Si$_{7}$C$_{4}$Ge$_{3}$ [Imm2] by PBEsol -> density of states within about 0.4 eV of the Fermi energy 0.166 states/eV per atom
Pt2Mo-type VNi$_{2}$ [Immm] by LDA -> density of states within about 0.2 eV of the Fermi energy 0.813 states/eV per atom, avg. Fermi velocity v$_{F}$ 3.672 10⁵ m/s